## monoclinic AgAlSSe in Cc, #9
PBE results
computed largest gap near EF: 1.456 eV
computed electronic gap between occupied and empty levels: 1.456 eV

## ilmenite-type ZnTiO3 in R-3, V substituting for Ti, 1 in 8
PBEsol results
net spin magnetization integrated over the cell: 1 Bohr magnetons
max. atomic spin moment ms: 0.681 Bohr magnetons

## monoclinic InAlS3 in Cm, #8, two-dimensional structure, 1 layer thick
PBE+D3 results
average electron effective mass: 0.44 mₑ

## tetragonal Fe5Co4Pd in P4/mmm, #123, Ru_Co (8-fold site), Ru doping level: 12.5%
PBEsol results
density of states within about 0.4 eV of the Fermi energy: 0.940 states/eV per atom
spin polarization near EF: -49.77 %
net spin magnetization integrated over the cell: 41.64 Bohr magnetons
max. atomic spin moment ms: 2.853 Bohr magnetons

## VNbS4 in P-6m2, Ru substituting for Nb, 1 in 4
PBE results
density of states within about 0.4 eV of the Fermi energy: 0.330 states/eV per atom
spin polarization near EF: -22.60 %
net spin magnetization integrated over the cell: 3.716 Bohr magnetons
max. atomic spin moment ms: 1.153 Bohr magnetons

## herzenbergite (SnS), two-dimensional structure, 5 layers thick
r²SCAN results
VBM depth below vacuum: 4.50 eV
experimental value: SnS (Pnma): ionisation energy 4.71 eV (single crystal, 300 K, XPS)

## cubic Ta4Fe4Bi3Sb in P-43m, #215
PBEsol results
average electron effective mass: 0.37 mₑ

## orthorhombic MnNi2Ge2 in Cmcm, #63, (001) surface, 14.9 Å thick film
PBE results
E_surf: 0.86 J/m^2

## InGaS2 in P63mc, sheet, 1 layer
optB88-vdW results
remark: doubtful
VBM depth below vacuum: 6.44 eV

## tetragonal Sr4As2O in I4/mmm, #139, (100) surface, 12.2 Å thick film
PBE+D4 results
work function: 2.70 eV

## trigonal ordered InTe0.25Se0.25S0.5 in P3m1, #156, Sb_Te, at a (0001) biaxial strain of -1.5% (ordered structure's axes), site fraction 1/4
PBE+D3(BJ) results
unit-cell parameter a: 3.976 angstrom
lattice parameter c: 16.81 angstrom
average nearest-neighbor distance at the 3-coordinate dopant site: 2.829 angstrom
relative change in volume per atom: 0.460 %

## monoclinic B2NAs in Cm, #8, (010) surface, 7.0 Å thick film
PBE results
VBM depth below vacuum: 4.87 eV

## ZrTi3O8 in C222, In substituting for Ti (site 1 of 2), 1 in 9
PBEsol results
net spin magnetization integrated over the cell: 1 Bohr magnetons
max. atomic spin moment ms: 0.286 Bohr magnetons

## monoclinic MgPb in C2/m, #12, (100) surface, 21.9 Å thick film
PBEsol results
work function: 3.79 eV

## cubic ZnO in F-43m, #216, (110) surface, 9.7 Å thick film
PBEsol+D3 results
E_surf: 1.60 J/m^2

## rhombohedral ordered Ga0.5Al0.5Sb in R3m, #160, (11-20) surface, 11.0 Å thick film
PBE0@PBE results
computed VBM–CBM gap: 1.73 eV

## fluorite-type Al2Cu in Fm-3m, #225, Al_i^0, supercell size: 24 atoms
PBE results
density of states within about 0.4 eV of the Fermi energy: 0.267 states/eV per atom

## SrCaPBr in P4/mmm
PBEsol results
remark: doubtful
single-crystal elastic constant C44: 16.59 GPa
Poisson's ratio (Voigt–Reuss–Hill average): 0.256
speed of sound (longitudinal, polycrystalline): 4.633 km s⁻¹
vt (polycrystal): 2.655 km s⁻¹
θD from the mean sound velocity: 291.8 K

## rhombohedral ScInO3 in R3c, #161
PBEsol results
energy relative to the composition-weighted average of In2O3 and Sc2O3 in their R-3c forms: 22.84 meV per atom

## IrO2 in Pa-3, (110) surface, 8.6 Å film
r2SCAN+D3(BJ)-ATM results
density of states within about 0.2 eV of the Fermi energy: 0.645 states/eV per atom

## monoclinic AlInGa4As6 in Cm, #8, (010) surface, 6.1 Å thick film
PBEsol results
computed VBM–CBM gap: 0.22 eV

## beta-Ga2Se3 in Cc, (010) surface, 11.7 Å film
PBE results
remark: doubtful: it includes the strain energy of another functional's geometry
E_surf: 0.31 J/m^2

## orthorhombic Ru2Pt in Immm, #71, (001) surface, 4.1 Å thick film
PBE results
work function: 4.25 eV

## TiSnS4 in Imma
PET-OMAD-S (machine-learned potential) results
ΔEf: -0.84 eV atom⁻¹